Within DFT (PBE), orthorhombic Tm₃Fe₂Ge₃ (space group Cmcm) is found to have a formation enthalpy of -0.63 eV per atom.
rhombohedral Ag (space group R3̄m) was studied in r2SCAN meta-GGA, where its lowest zone-centre optic mode frequency (negative when imaginary) equals 56.09 1/cm.
Within DFT (PBEsol), Ta4Co6RhCu (space group Cm) (-2.4% biaxial strain in the (100) plane) is found to have a maximum distance from Co to its first-shell neighbors of 3.006 Å and a strain perpendicular to the (100) plane of 2.212 %.
InGaAlP3 (space group Imm2) (+3% biaxial strain in the (001) plane) was studied in DFT (PBEsol), where its lowest zone-centre optic mode frequency (negative when imaginary) equals 76.21 1/cm.